Computed values

compound	symmetry	theory	heat of formation [eV atom⁻¹]
AlGaMgN$_{4}$Sn	I$\bar{4}$	r2SCAN meta-GGA	-0.78